DFT results

Formula & System & Theory & Remark & Result \\
\hline
M-phase (P21/c) HfO$_{2}$ (001) film with 6 layers of metal ions and vacuum on both sides & uncapped, biaxial strain: -3% & r²SCAN+rVV10 & not checked against measurements & mean cation q$_{Bader}$ (cation layer 1 from the surface, two-face average) 2.58 e; mean cation q$_{Bader}$ (cation layer 2 from the surface, two-face average) 2.64 e; mean cation q$_{Bader}$ (cation layer 3 from the surface, two-face average) 2.64 e \\
a free-standing (100) film of 2 cation layers cut from polar orthorhombic (Pca21) Hf0.5Zr0.5O2 & polar axis c, Hf and Zr in alternate planes, bare, faces named by its polarization as cut & r²SCAN+rVV10 & not checked against measurements; the film left that phase as it relaxed, and what it became depends on the search & mean cation Bader charge Q$_{B}$ in cation layer 1 from the positively polarised surface 2.59 e; mean cation Bader charge Q$_{B}$ in cation layer 2 from the positively polarised surface 2.59 e \\
T-phase (P42/nmc) ZrO$_{2}$ (001) film with 4 layers of metal ions and vacuum on both sides & indices in the a, b, c = 3.6, 3.6, 5.2 Å setting, adsorbate-free & r²SCAN+rVV10 & not checked against measurements & mean cation q$_{Bader}$ (cation layer 1 from the surface, two-face average) 2.60 e; mean cation q$_{Bader}$ (cation layer 2 from the surface, two-face average) 2.67 e \\